Computed values

crystal, space group, system, functional, remark, result
indium selenide iodide (InSeI), No. 156, lattice fixed to that of InSeBr, MS2, -, theoretical bandgap energy 1.6 eV
Ge5Te7, No. 12, -, r2SCAN-L, doubtful, DOS within ~0.4 eV of E_F 0.553 states/eV per atom
VAg2PO6, No. 12, -, DFT-r2SCAN, doubtful, CBM effective mass 3.87 m0
GaSnAgF6, No. 143, +0.75% equibiaxial strain in (0001), HLE17, -, theoretical minimum direct energy gap 5.119 eV
Fe2AgSbTe4, No. 39, +1.2% equibiaxial strain in (001), DFT-HSE06, -, net magnetic moment μ 0.0 Bohr magnetons per atom
Ti7HfN8O4, No. 44, -, MACE-MPA-0 (machine-learned potential), -, lowest Γ-point phonon frequency excluding acoustic modes (imaginary reported as negative) 95.52 1/cm
Sr3Ir, P6322, -, DFT-HSE06, -, theoretical bandgap energy 0.0 eV
BiFe2CaO6, No. 146, opposite spins on successive (0001) layers, MS-B86bl, -, DOS within ~0.2 eV of E_F 0.465 states/eV per atom; spin polarization around the Fermi energy -0.71 %; largest local magnetic moment (spin contribution) 3.387 μ_B